Task: estimate the MEAM (force field) result for Fe3Ni (P63/mmc) (remark: not the ground state).
Answer: lowest zone-center optical phonon frequency (negative if imaginary) -77.20 cm^-1

In experiments on GeS2 (phase not stated), the band gap is 3.4 eV.
Q: What does HSE06 hybrid DFT give for germanium(IV) sulfide (GeS2) (Fdd2)?
A: The computed E_gap is 3.65 eV.

Q: What does GGA-PBEsol give for ScAlWO6 (P-31c)?
A: The elastic stiffness constant C13 is 114.8 GPa, the elastic stiffness constant C33 is 230.9 GPa, the elastic stiffness constant C44 is 90.62 GPa, the ν (Hill average) is 0.284, the longitudinal wave velocity of the polycrystalline aggregate is 7.097 km/s and the transverse elastic wave velocity in the polycrystal is 3.895 km/s.

Task: estimate the r2SCAN meta-GGA result for NbWHfC3 (P3m1).
Answer: ΔHf -0.08 eV/atom